Within r²SCAN, TaMo3Se2S4Te2 in Cm, no. 8 is found to have a DOS within ~0.4 eV of E_F of 0.288 states/eV per atom. A neutral Br vacancy (site 1 of 3) in ZrIBr2 in Amm2 (32-atom cell) was studied in r2SCAN+D3(BJ), where its mean outward relaxation of the nearest neighbours around the defect equals 0.245 Å and its maximum host-atom displacement equals 0.248 Å. Within HSE06, MgCdZn6O8 in Pm, no. 6 is found to have a calculated largest gap near E_F of 2.426 eV and a calculated energy separation between the highest filled and lowest empty states of 2.426 eV. BaMgPdAl (11-20) in R3m, no. 160 (11.2 Å film) was studied in LDA, where its electron work function equals 3.17 eV.